Computed values

amorphous indium zinc oxide with an atomic In:Zn ratio of 1:1, O atom (bonded to 1 In and 3 Zn; 3.75 Å from the defect) at an O vacancy holding one H (charge +1; as H on metal; the missing O was bonded to 1 In and 3 Zn; nearest metals Zn at 2.0 Å, In at 2.2 Å, Zn at 2.3 Å, In at 3.0 Å and Zn at 3.1 Å) by r²SCAN (remark: such values missed their lab check; a learned potential made the glass; includes a lasting rearrangement of the glass) -> ¹⁷O quadrupolar coupling constant C_Q 2.07 MHz, EFG asymmetry parameter η 0.42
surface reaction MoO(NH₂)Cl₃(ads) + H(ads) → MoO(NH₂)Cl₂(ads) + HCl(ads) on Mo/N-terminated β-Mo₂N(001) by harmonic transition-state theory on rev-vdW-DF2 (remark: this method missed its lab check on barriers; a much lower path may exist; the path's real top is probably higher; only an estimate, as no saddle converged) -> common logarithm of the rate constant of the forward reaction in s⁻¹ per site, at 200 °C and unit coverages -33.9, common logarithm of the rate constant of the forward reaction in s⁻¹ per site, at 300 °C and unit coverages -25.6, common logarithm of the rate constant of the forward reaction in s⁻¹ per site, at 400 °C and unit coverages -19.8, log10 of the site-normalized backward rate constant in s⁻¹ at unit coverages, 300 °C -16.5
interstitial H near the interface of SiO2 on 4H-SiC(11-20), 1.8 Å into the amorphous SiO2 from interface 1, bonded to 1 O at charge +1, bonded to 1 O at charge -1 by HSE06 (remark: one site in one model; the H stays a proton, with its electrons on the stack's own atoms) -> net spin magnetic moment in charge state 0 1 μ_B, shortest bond distance from the H atom, to a neighbouring O, charge state 0 0.958 Å, q_IAO(H), charge state 0 0.42 e, maximum Hirshfeld spin moment on a single atom (C), charge state 0 0.60 μ_B
HZO (HfZrO₄) (Pc), C substituting for O (C(O)), polar orthorhombic phase, Hf and Zr in alternate (001) planes, charge +3, at a 4-fold site of O, C1 symmetry, atom: the defect's C, with 2 O, 1 Hf and 2 Zr as neighbours by r²SCAN -> single-atom spring constant k_max along the stiffest direction with all other atoms clamped 33.2 eV/Å², on-site force constant along the intermediate principal axis (all other atoms fixed) 30.2 eV/Å², minimum principal value of the onsite force-constant tensor Φii (all other atoms clamped) 10.5 eV/Å²
bilayer of α-In2Se3-type In2Te3 (fourfold side down) in AbBcA AbBcA stacking, sites lettered from the bottom, anions in capitals by optB86b-vdW (remark: not checked against measurements; rough, as the gap is nearly or fully closed; a layer's own planes slip at some shifts, so it may keep its form only by symmetry; sensitive to the choice of valence shells) -> spacing of the atomic planes bounding the van der Waals gap 4.091 Å
Ru(Me-amd)(CO)2 adsorbed on Ru(10-15) precovered with 23.6 B per nm², 1.69 nm² cell, Me-amd: N,N'-dimethylacetamidinate by rev-vdW-DF2 (remark: the search may have missed a lower arrangement of the layer) -> maximum C–N bond distance in the adsorbate 1.52 Å, C–C bond length in the adsorbate 1.51 Å, maximum Ru–C bond distance in the adsorbate 2.09 Å, maximum C–O bond distance in the adsorbate 1.18 Å
gas-phase ligand-exchange reaction HfH₂(CH₃O)₂ + AlH₃ → HfH₃(CH₃O) + AlH₂(CH₃O) by ωB97M-V//ωB97X-D3(BJ) (remark: not checked against measurements) -> 298 K reaction enthalpy 65.6 kJ mol⁻¹, ΔG of reaction at 100 °C and 1 bar 64.8 kJ mol⁻¹, ΔG of reaction at 200 °C and 1 bar 63.8 kJ mol⁻¹, ΔG of reaction at 300 °C and 1 bar 62.6 kJ mol⁻¹, ΔG of reaction at 400 °C and 1 bar 61.4 kJ mol⁻¹
tetragonal (P4mm) PbTiO₃(001) sandwiched between NbO₂-terminated SrNbO₃(001) electrodes under short-circuit conditions, 17 cation planes thick, ending in PbO, cubic perovskite SrNbO3 strained to fit the film, started as one domain, polarity named as it started, planes counted from the interface that the polarization points away from by r2SCAN+rVV10 (remark: not checked against measurements; the film split into two opposed domains, so its polarization and field are only means; the relaxation didn't fully converge) -> Fermi-level density of states of cation layer 1 0.0074 per eV per cation, Fermi-level density of states of cation layer 2 0.61 per eV per cation, Fermi-level density of states of cation layer 3 0.0071 per eV per cation, Fermi-level density of states of cation layer 4 0.62 per eV per cation, Fermi-level density of states of cation layer 5 0.0076 per eV per cation, Fermi-level density of states of cation layer 6 0.72 per eV per cation
amorphous HfAl2O5, reaction Hf-O + HCl → Hf-Cl + H-O of one molecule with one Hf-O bond, mean over 3 typical bonds by rev-vdW-DF2 on r2SCAN+rVV10 geometries (remark: the same calculation in r2SCAN+rVV10 missed its lab check on reaction energies; a learned potential made the glass; the search is unsure in glasses with a metal; many such bonds gave no path; at some sites the attacked bond doesn't fully break) -> ΔE_rxn (vs. free molecule + empty glass, negative = favourable) 1.87 eV
4H-SiC (P63mc), Sc on Si's site next to vanadium (V, which isn't a vacancy) on Si's site, 4H polytype, charge +1, spin 1/2, on the quasi-cubic site of Si and the quasi-cubic site of Si, about C1 symmetry by PBEsol on HSE06 geometries -> total spin population on the C atoms 0.85 electrons, total spin population on the Sc atoms 0.08 electrons, total spin population on the Si atoms 0.07 electrons, total spin population on the V atoms 0.00 electrons
elementary step CH₃OH* → CH₂OH* + H* on F-covered Rh(111) with 11.9 preadsorbed F atoms per nm², 1.01 nm² cell by RPBE//rev-vdW-DF2 (remark: the barrier may be too high, as the path starts above the reactants' lowest state; only an estimate, as no saddle converged; it binds differently on the clean surface) -> transition-state energy relative to that on the clean surface, both referenced to the gas phase 0.61 eV
shorted MIM capacitor with a wurtzite Al₀.₆₇Sc₀.₃₃N(0001) dielectric and Mo(110) electrodes, 8 cation planes thick, ordered alloy with zigzag chains of the rarer cation, bcc Mo strained to fit the film, abrupt single-domain model, with Ta in place of the metal of the electrode's first plane at its top interface, polarized away from the top interface by r2SCAN+rVV10 (remark: not checked against measurements) -> E⊥ in the film (normal to the film plane, negative if opposing P) 4.1 MV/cm
bare Al(111) surface, band of the skeletal bend at C bonded to Mo and O (mixed with the skeletal bend at Mo bonded to three Al and five C; the 3rd highest in wavenumber of 4 such; 2 modes per cell) at the reacting site after the step Mo(CO)6 → Mo(CO)5* + CO*, 1.1 nm² cell by PBEsol (remark: not checked against measurements; the product may have lower forms) -> IR intensity per cell with the field normal to the surface 0.0 km/mol
the reaction MoO2F2* → MoOF2* + O* on Mo(110) precovered with 10.7 Si per nm², 1.12 nm² cell by r2SCAN+rVV10//rev-vdW-DF2 (remark: the same calculation in rev-vdW-DF2 missed its lab check on clean surfaces' barriers; the surface itself rearranges; an adsorbed state may be short-lived; the barrier may be too high, as the path starts above the reactants' lowest state) -> activation energy from the adsorbed reactant 1.22 eV
[Cu(C₅H₁₀NO₂S)(H₂O)₂] in water, distorted tetrahedral, singlet, ligand bound by 1 amine N and 1 thioether S; ligand, in any protonation state: L-methioninate by B3LYP-D4/C-PCM with no outer waters -> highest vibrational wavenumber in the harmonic approximation 3836 1/cm
bare Ta(110), surface Ta atom (bonded to 10 Ta, and to 2 C of the adsorbate; 0.1 Å above the adsorbate-free surface's top heavy atom; one of 2 alike) beside intact adsorbed pyridine, coverage 0.81 per nm² by PBEsol ΔSCF on r2SCAN+rVV10 geometries (remark: its lab check passed, but had no case like this) -> binding energy of the Ta 4f7/2 photoemission line (zero at the Fermi level, calibrated using one measured line) 22.04 eV, ΔBE(Ta 4f7/2) vs. the substrate peak 0.47 eV